Relaxed structures from a DFT study of Ta on Si's site at the Si core of the 30° Shockley partial in SiC (F-43m)

They can include metastable forms and reference structures, such as a clean host or a free molecule. Learned potentials proposed many of the starting structures, and made any amorphous part.

The defect in the dipole's cell (C288Si287Ta, net moment 1 μB), relaxed in r2SCAN:
576
Lattice="16.4965 -15.1155 0.7512 15.6266 15.1155 -0.6638 0 0 12.3218" pbc="T T T"
C 9.602 7.228 -0.273
Si 20.347 5.341 -0.169
C 20.328 7.225 -0.175
Si 11.389 7.855 -0.189
Si 22.105 7.861 -0.23
C 11.421 9.749 -0.169
C 16.854 2.192 -0.056
Si 13.263 2.809 -0.091
Si 18.619 2.816 -0.081
C 13.206 4.692 -0.144
C 18.575 4.708 -0.126
Si 14.979 5.29 -0.122
C 14.86 7.179 -0.133
Ta 16.763 7.85 -0.14
C 16.774 9.867 -0.096
Si 13.209 10.376 -0.107
Si 18.585 10.399 -0.123
C 18.579 12.269 -0.071
Si 11.666 0.295 0.042
Si 16.936 0.304 0.031
C 13.267 12.265 -0.037
Si 15.061 12.909 -0.017
C 9.973 -0.366 0.116
Si 9.991 -2.253 0.23
Si 20.632 -2.191 0.179
C 22.519 -5.334 0.317
C 24.321 -2.761 0.333
Si 8.259 -4.813 0.367
Si 24.312 -4.681 0.387
C 8.274 -2.994 0.361
C 6.466 -5.39 0.453
Si 4.717 -2.22 0.548
Si 26.146 -2.173 0.652
C 4.737 -0.33 0.659
Si 3.049 0.325 0.745
C 31.682 -0.315 0.844
Si 29.926 0.322 0.897
C 3.236 2.213 0.914
C 26.303 -0.284 0.953
Si 5.059 2.823 0.975
Si 26.523 2.895 1.136
C 5.097 4.714 1.058
C 26.546 4.767 1.169
Si 6.904 5.319 1.189
Si 8.704 7.872 1.242
C 7.369 -0.501 1.261
C 8.784 2.145 1.318
C 24.752 2.348 1.256
C 10.52 4.7 1.328
Si 22.999 5.386 1.286
C 22.988 7.255 1.295
Si 10.564 2.807 1.385
Si 21.274 2.84 1.4
C 15.902 4.705 1.427
C 21.237 4.727 1.364
Si 12.305 5.328 1.384
Si 17.689 5.292 1.432
C 12.281 7.224 1.373
Si 14.052 7.855 1.435
Si 19.479 7.854 1.393
C 14.1 9.745 1.435
C 19.435 9.733 1.4
C 23.088 -0.311 1.49
C 14.179 2.191 1.473
C 19.518 2.2 1.464
Si 15.952 2.81 1.475
C 17.713 7.183 1.508
Si 15.873 10.405 1.48
C 15.926 12.281 1.519
Si 17.721 12.906 1.501
C 12.525 -0.327 1.621
C 17.846 -0.321 1.583
Si 9.003 0.269 1.572
Si 14.281 0.304 1.584
Si 19.602 0.312 1.55
Si 24.727 0.528 1.591
C 14.401 -12.899 1.693
Si 16.184 -12.268 1.672
C 16.231 -10.38 1.731
Si 18.018 -9.753 1.743
Si 16.222 -4.72 1.74
C 16.174 -2.836 1.689
Si 12.612 -2.211 1.708
Si 17.945 -2.207 1.685
Si 12.691 -9.735 1.78
C 12.692 -7.855 1.798
C 18.032 -7.864 1.766
Si 14.467 -7.23 1.766
Si 19.82 -7.239 1.801
C 14.447 -5.347 1.754
C 19.811 -5.348 1.781
Si 10.891 -4.734 1.817
Si 21.599 -4.714 1.829
C 10.856 -2.853 1.782
C 21.557 -2.825 1.764
Si 7.364 -2.301 1.843
Si 23.334 -2.161 1.786
C 23.413 -7.886 1.919
Si 9.142 -7.247 1.897
C 9.127 -5.379 1.91
C 25.218 -5.331 1.964
Si 5.588 -4.758 2.01
C 5.592 -2.889 2.038
Si 27.021 -4.726 2.112
Si 5.799 0.279 2.116
C 27.064 -2.832 2.187
Si 28.879 -2.213 2.264
C 2.188 -0.32 2.278
Si 0.44 0.322 2.329
C 29.029 -0.319 2.416
Si 27.295 0.326 2.503
C 5.988 2.155 2.506
C 27.378 2.227 2.646
Si 25.663 5.386 2.732
Si 7.816 2.746 2.781
Si 23.891 2.946 2.824
C 7.811 4.664 2.765
C 23.878 4.799 2.814
Si 9.601 5.32 2.842
C 9.599 7.227 2.81
C 22.165 2.223 2.94
C 13.218 4.706 2.937
Si 20.351 5.343 2.915
C 20.342 7.227 2.917
Si 11.385 7.856 2.899
Si 22.11 7.869 2.856
C 11.416 9.753 2.914
Si 22.223 0.33 3.04
C 11.482 2.183 2.967
C 16.857 2.193 3.025
Si 13.263 2.816 2.992
Si 18.623 2.815 3.004
C 18.584 4.699 2.965
Si 14.996 5.331 2.963
C 14.983 7.223 2.952
Si 16.756 7.859 2.994
C 16.777 9.745 2.982
Si 13.204 10.378 2.981
Si 18.56 10.373 2.962
C 13.256 12.268 3.049
C 18.6 12.261 3.008
C 15.192 -0.323 3.129
C 20.487 -0.313 3.118
Si 11.585 0.302 3.135
Si 16.945 0.306 3.11
Si 15.049 12.913 3.073
C 17.058 -12.901 3.202
Si 18.855 -12.271 3.214
C 13.512 -2.841 3.247
C 18.855 -2.834 3.249
Si 15.273 -2.208 3.218
C 9.791 -0.343 3.217
Si 13.528 -12.262 3.253
C 13.567 -10.374 3.304
C 18.905 -10.383 3.284
Si 20.701 -9.762 3.339
Si 15.347 -9.747 3.281
C 15.355 -7.86 3.303
Si 17.136 -7.234 3.302
C 11.787 -5.357 3.342
C 17.121 -5.348 3.289
Si 13.554 -4.723 3.295
Si 18.902 -4.721 3.305
Si 9.947 -2.218 3.316
Si 20.629 -2.197 3.264
C 10.034 -7.865 3.41
C 20.72 -7.866 3.355
Si 11.805 -7.234 3.35
Si 22.514 -7.239 3.431
C 22.521 -5.331 3.397
C 24.331 -2.75 3.41
C 6.46 -5.373 3.535
Si 8.223 -4.733 3.454
Si 24.315 -4.677 3.466
C 8.181 -2.817 3.454
Si 4.77 -2.239 3.625
Si 26.176 -2.184 3.73
C 4.946 -0.348 3.715
Si 3.147 0.308 3.808
C 31.652 -0.314 3.933
C 26.42 -0.316 4.046
Si 29.903 0.324 3.989
Si 24.773 0.526 3.956
C 3.26 2.2 3.988
Si 5.073 2.812 4.049
C 5.103 4.709 4.131
Si 26.538 2.903 4.221
C 24.782 2.341 4.341
C 26.552 4.771 4.25
Si 6.906 5.319 4.266
Si 8.702 7.873 4.323
C 8.751 2.127 4.417
C 10.516 4.693 4.411
C 21.238 4.726 4.445
Si 22.998 5.389 4.373
C 12.297 7.223 4.445
C 22.99 7.256 4.377
C 19.516 2.198 4.546
Si 10.553 2.795 4.473
Si 21.271 2.841 4.484
C 15.905 4.709 4.506
Si 12.308 5.328 4.463
Si 17.679 5.331 4.5
C 17.66 7.22 4.5
Si 19.438 7.849 4.463
Si 14.082 7.85 4.491
C 14.103 9.742 4.512
C 19.429 9.728 4.483
Si 15.887 10.376 4.534
C 23.197 -0.275 4.595
Si 14.285 0.306 4.645
Si 19.591 0.312 4.641
C 14.183 2.194 4.55
Si 15.954 2.82 4.552
C 15.933 12.264 4.585
Si 17.721 12.9 4.57
C 12.533 -0.328 4.668
C 17.838 -0.321 4.668
C 14.393 -12.898 4.775
Si 16.179 -12.267 4.754
C 16.228 -10.379 4.812
Si 18.016 -9.75 4.824
C 18.032 -7.861 4.846
Si 14.468 -7.229 4.848
C 14.447 -5.347 4.837
Si 16.222 -4.72 4.822
C 10.857 -2.857 4.837
C 16.173 -2.836 4.772
C 21.574 -2.812 4.843
Si 12.613 -2.213 4.775
Si 17.942 -2.207 4.767
Si 8.93 0.262 4.824
Si 12.695 -9.732 4.861
C 12.694 -7.853 4.88
Si 19.821 -7.235 4.882
C 19.815 -5.343 4.862
Si 10.893 -4.737 4.884
Si 21.605 -4.707 4.909
Si 23.363 -2.144 4.873
C 23.413 -7.886 4.998
Si 9.143 -7.249 4.959
C 9.128 -5.382 4.956
C 25.216 -5.33 5.045
Si 5.577 -4.767 5.102
Si 7.338 -2.295 5.104
Si 27.018 -4.726 5.199
C 5.577 -2.901 5.151
C 27.058 -2.832 5.282
C 2.2 -0.321 5.322
Si 28.871 -2.206 5.353
Si 0.449 0.321 5.385
Si 5.721 0.293 5.369
C 29.004 -0.312 5.519
Si 27.248 0.339 5.604
C 5.955 2.178 5.605
C 7.34 -0.489 5.683
C 27.377 2.232 5.732
C 7.806 4.673 5.847
Si 25.659 5.388 5.811
Si 7.797 2.761 5.872
Si 23.897 2.905 5.893
C 23.884 4.777 5.889
Si 9.601 5.323 5.921
C 9.604 7.23 5.888
Si 22.098 7.86 5.931
C 11.499 2.185 6.045
C 22.163 2.223 6.015
C 13.223 4.71 6.018
C 18.576 4.71 6.034
Si 15 5.336 6.038
Si 20.344 5.343 5.992
C 14.985 7.225 6.028
C 20.327 7.224 5.986
Si 11.396 7.856 5.971
Si 16.762 7.853 6.031
C 11.421 9.75 5.992
Si 18.548 10.365 6.038
Si 22.258 0.34 6.102
C 16.855 2.195 6.105
Si 13.271 2.824 6.069
Si 18.618 2.824 6.079
C 16.771 9.739 6.058
Si 13.212 10.375 6.054
C 18.569 12.248 6.09
C 13.266 12.265 6.124
Si 15.063 12.904 6.144
C 15.175 -0.321 6.211
C 20.505 -0.309 6.181
Si 11.668 0.3 6.203
Si 16.936 0.308 6.192
C 17.062 -12.901 6.276
Si 13.527 -12.263 6.337
Si 18.86 -12.273 6.288
C 13.502 -2.836 6.328
C 18.858 -2.833 6.328
Si 15.266 -2.206 6.298
Si 20.633 -2.192 6.34
C 9.974 -0.363 6.277
C 13.568 -10.375 6.386
C 18.906 -10.384 6.359
Si 20.703 -9.766 6.415
Si 15.347 -9.747 6.363
C 15.356 -7.861 6.384
C 20.72 -7.869 6.434
Si 11.802 -7.23 6.431
Si 17.137 -7.234 6.383
C 11.779 -5.35 6.424
C 17.123 -5.348 6.369
Si 13.55 -4.72 6.376
Si 18.903 -4.719 6.385
Si 9.991 -2.251 6.391
C 10.028 -7.853 6.49
Si 22.512 -7.241 6.51
C 22.519 -5.334 6.478
Si 8.256 -4.814 6.528
Si 24.311 -4.681 6.548
C 8.274 -2.994 6.522
C 24.321 -2.76 6.494
C 6.465 -5.392 6.614
Si 4.707 -2.232 6.709
Si 26.145 -2.172 6.813
C 4.734 -0.337 6.82
Si 3.048 0.322 6.906
C 31.682 -0.318 7.006
C 26.303 -0.284 7.114
Si 29.926 0.321 7.058
C 3.236 2.212 7.075
Si 5.058 2.823 7.136
C 5.097 4.714 7.219
Si 26.523 2.895 7.297
C 26.546 4.766 7.33
Si 6.903 5.32 7.349
C 7.368 -0.501 7.422
C 24.752 2.348 7.417
Si 23 5.386 7.445
Si 8.703 7.873 7.4
C 8.785 2.146 7.479
Si 10.566 2.809 7.545
C 10.524 4.702 7.489
C 21.24 4.725 7.521
Si 12.312 5.333 7.54
C 12.299 7.226 7.524
C 17.662 7.22 7.55
C 22.992 7.254 7.451
Si 19.44 7.849 7.532
C 14.181 2.194 7.633
C 19.52 2.197 7.62
Si 15.953 2.82 7.633
Si 21.275 2.839 7.559
C 15.905 4.709 7.586
Si 17.68 5.331 7.57
Si 14.084 7.852 7.559
C 14.102 9.744 7.592
C 19.432 9.73 7.559
Si 15.887 10.375 7.603
C 17.846 -0.321 7.744
C 23.088 -0.311 7.651
Si 9.002 0.27 7.733
Si 14.282 0.307 7.744
Si 19.603 0.312 7.709
C 15.931 12.264 7.67
Si 17.719 12.899 7.657
Si 16.184 -12.268 7.833
C 16.174 -2.836 7.85
Si 17.944 -2.207 7.845
C 12.526 -0.325 7.781
Si 24.726 0.528 7.752
C 14.401 -12.9 7.854
C 16.231 -10.38 7.892
Si 18.018 -9.753 7.904
Si 12.692 -9.735 7.941
C 18.031 -7.864 7.927
Si 14.467 -7.23 7.927
C 14.447 -5.347 7.915
C 19.811 -5.348 7.942
Si 16.222 -4.72 7.9
C 10.856 -2.852 7.943
C 21.557 -2.825 7.925
Si 12.612 -2.21 7.868
Si 23.334 -2.161 7.947
C 12.692 -7.855 7.959
Si 19.82 -7.239 7.962
Si 10.892 -4.733 7.978
Si 21.598 -4.714 7.99
Si 7.361 -2.302 8.003
C 23.412 -7.886 8.079
Si 9.143 -7.247 8.056
C 9.127 -5.379 8.07
C 25.217 -5.33 8.124
Si 5.58 -4.762 8.168
C 5.59 -2.892 8.198
Si 27.021 -4.725 8.271
C 27.063 -2.832 8.348
Si 5.798 0.276 8.275
Si 28.878 -2.212 8.422
C 2.188 -0.323 8.439
Si 0.441 0.322 8.487
C 29.028 -0.319 8.576
Si 27.294 0.326 8.664
C 5.988 2.154 8.666
C 27.378 2.227 8.807
Si 7.815 2.746 8.941
C 7.811 4.664 8.925
Si 25.663 5.386 8.892
Si 23.891 2.947 8.985
C 23.878 4.8 8.975
Si 9.601 5.32 9
C 9.6 7.228 8.966
Si 11.386 7.857 9.043
Si 22.112 7.868 9.005
C 11.482 2.183 9.128
C 22.165 2.223 9.101
C 13.218 4.706 9.099
C 18.586 4.696 9.101
Si 14.997 5.331 9.114
Si 20.352 5.342 9.067
C 14.984 7.223 9.104
C 20.346 7.227 9.053
Si 16.76 7.856 9.066
C 16.777 9.744 9.134
C 11.416 9.753 9.072
Si 13.205 10.378 9.129
Si 18.561 10.373 9.113
Si 22.223 0.33 9.201
C 16.858 2.193 9.183
Si 13.264 2.816 9.151
Si 18.623 2.813 9.153
C 13.257 12.268 9.206
C 18.6 12.261 9.169
Si 15.05 12.912 9.217
C 15.192 -0.323 9.289
C 20.487 -0.313 9.278
Si 11.585 0.302 9.295
Si 16.945 0.306 9.27
C 17.059 -12.901 9.362
Si 13.528 -12.263 9.413
Si 18.856 -12.271 9.374
C 18.905 -10.383 9.445
Si 15.347 -9.747 9.442
C 17.121 -5.348 9.45
C 13.512 -2.841 9.407
C 18.855 -2.834 9.41
Si 15.273 -2.208 9.378
Si 20.629 -2.197 9.425
C 9.791 -0.343 9.378
C 13.567 -10.374 9.465
Si 20.701 -9.761 9.5
C 15.355 -7.86 9.464
C 20.72 -7.866 9.516
Si 11.805 -7.234 9.511
Si 17.136 -7.234 9.463
C 11.787 -5.357 9.503
Si 13.554 -4.723 9.456
Si 18.902 -4.721 9.465
Si 9.947 -2.218 9.476
C 10.035 -7.865 9.571
Si 22.514 -7.238 9.591
C 22.521 -5.331 9.558
Si 8.223 -4.733 9.613
Si 24.314 -4.677 9.627
C 8.181 -2.816 9.614
C 24.33 -2.75 9.571
C 6.46 -5.373 9.693
Si 4.77 -2.239 9.784
Si 26.175 -2.184 9.891
C 4.947 -0.347 9.876
Si 3.147 0.308 9.967
C 31.652 -0.314 10.089
Si 29.903 0.323 10.148
Si 24.773 0.527 10.117
C 3.26 2.2 10.149
C 26.42 -0.316 10.207
Si 5.073 2.813 10.209
C 5.103 4.71 10.292
Si 26.537 2.903 10.383
C 26.551 4.771 10.412
Si 6.906 5.319 10.426
C 24.781 2.342 10.503
Si 22.997 5.389 10.533
C 17.724 7.175 10.536
C 22.987 7.257 10.534
Si 8.704 7.872 10.481
C 8.749 2.126 10.578
Si 10.55 2.793 10.632
Si 21.27 2.842 10.644
C 10.512 4.691 10.571
C 21.236 4.728 10.604
Si 12.302 5.322 10.618
Si 17.692 5.288 10.635
C 12.278 7.22 10.596
Si 14.05 7.852 10.615
Si 19.481 7.851 10.597
C 19.432 9.73 10.642
C 14.182 2.191 10.711
C 19.514 2.2 10.704
Si 15.953 2.811 10.711
C 15.904 4.705 10.665
C 14.101 9.742 10.67
Si 15.874 10.403 10.659
C 15.929 12.279 10.737
Si 17.724 12.907 10.726
C 12.532 -0.33 10.829
C 17.838 -0.321 10.829
C 23.197 -0.274 10.757
Si 14.285 0.303 10.806
Si 19.591 0.313 10.801
C 14.393 -12.898 10.935
Si 16.179 -12.267 10.914
C 16.173 -2.836 10.933
Si 12.612 -2.214 10.935
Si 17.942 -2.207 10.928
C 16.228 -10.378 10.973
Si 12.695 -9.732 11.022
Si 18.016 -9.749 10.984
C 12.693 -7.853 11.042
C 18.032 -7.861 11.007
Si 14.468 -7.229 11.009
Si 19.821 -7.235 11.043
C 14.447 -5.347 10.998
C 19.815 -5.343 11.023
Si 10.893 -4.737 11.045
Si 16.222 -4.72 10.982
C 10.857 -2.858 10.998
C 21.574 -2.811 11.005
Si 23.363 -2.143 11.034
Si 8.93 0.262 10.984
Si 9.142 -7.249 11.118
C 9.128 -5.382 11.116
Si 21.605 -4.707 11.071
C 23.414 -7.886 11.158
C 25.217 -5.33 11.206
Si 5.584 -4.764 11.259
C 5.579 -2.898 11.311
Si 7.34 -2.294 11.264
Si 27.019 -4.726 11.357
C 27.059 -2.833 11.442
Si 28.873 -2.207 11.512
C 2.201 -0.318 11.482
Si 0.448 0.322 11.543
Si 5.722 0.296 11.528
C 29.005 -0.313 11.68
C 7.34 -0.488 11.844
Si 27.248 0.338 11.765
C 5.955 2.18 11.765
C 27.377 2.231 11.893
Si 7.796 2.761 12.032
C 7.805 4.672 12.008
Si 25.658 5.388 11.972
Si 23.896 2.905 12.054
C 23.882 4.779 12.05
Si 9.599 5.322 12.083
C 11.494 2.178 12.206
C 22.161 2.225 12.176
C 20.504 -0.307 12.342
Si 22.257 0.341 12.264
C 17.062 -12.901 12.437
Si 18.86 -12.272 12.448
C 15.175 -0.323 12.372
Si 13.527 -12.263 12.498
C 13.568 -10.375 12.546
C 18.906 -10.383 12.519
Si 15.347 -9.747 12.524
C 15.356 -7.861 12.544
Si 17.137 -7.234 12.544
C 17.123 -5.348 12.53
Si 13.549 -4.72 12.537
Si 18.903 -4.719 12.545
C 13.501 -2.837 12.489
C 18.858 -2.833 12.489
Si 15.266 -2.207 12.459
Si 20.703 -9.766 12.576
C 20.721 -7.869 12.595
Si 11.801 -7.23 12.592
C 11.778 -5.351 12.585
C 10.026 -7.853 12.652
Si 22.513 -7.241 12.671
